Calculated properties

Within r²SCAN+rVV10, the (100) surface of Nd7DySe8 [Fm-3m] is found to have a γ$_{surf}$ of 0.8 J m-2.